| compound | symmetry | functional | volume per atom [Å3/atom] |
|---|---|---|---|
| WTaSe4 | P-6m2 | rev-vdW-DF2 | 21.3 |